{"formula": "Ru6Cd5P", "sg": "Immm", "xc": "hybrid DFT (HSE06)", "net magnetic moment μ [μB/atom]": 0.45}
{"formula": "ordered Sr₀.₅Ca₀.₅Ni₂F₆", "sg": "C2/m", "case": "-1% biaxial strain in the (001) plane", "xc": "hybrid DFT (HSE06)", "net magnetic moment μ [μB/atom]": 0.44}
{"formula": "CoNiCuAl", "sg": "P4mm", "xc": "r2SCAN+rVV10", "net magnetic moment μ [μB/atom]": 0.48}
{"formula": "calcium indium vanadium fluoride (CaInVF₆)", "sg": "P312", "xc": "DFT-PBEsol", "net magnetic moment μ [μB/atom]": 0.22}
{"formula": "calcium ruthenium gold oxide (Ca₂RuAuO₆)", "sg": "R3", "xc": "HLE16", "net magnetic moment μ [μB/atom]": 0.10}
{"formula": "intermetallic Pt₃Co₃Al₂", "sg": "Pmmm", "xc": "DFT-PBEsol", "net magnetic moment μ [μB/atom]": 0.58}
{"formula": "MnSb₄Se₇", "sg": "C2/m", "case": "spins up-up-down", "xc": "DFT-PBEsol", "net magnetic moment μ [μB/atom]": 0.14}
{"formula": "chromium bromide (CrBr₂)", "sg": "C2/m", "xc": "optB86b-vdW", "net magnetic moment μ [μB/atom]": 0.00}
{"formula": "intermetallic Ru₄NiRh₃Co₆", "sg": "Pm", "xc": "DFT (r2SCAN)", "net magnetic moment μ [μB/atom]": 1.04}
{"formula": "intermetallic FeMnCo₂Pt₈", "sg": "P3̄1m", "xc": "HISS", "net magnetic moment μ [μB/atom]": 1.25}
{"formula": "barium ruthenium lead sulfide (Ba₂RuPbS₆)", "sg": "P4/mmm", "xc": "DFT (r2SCAN)", "net magnetic moment μ [μB/atom]": 0.31}
{"formula": "iron cobalt silicide (Fe₆CoSi₇)", "sg": "P4/mmm", "xc": "DFT-PBEsol", "net magnetic moment μ [μB/atom]": 0.05}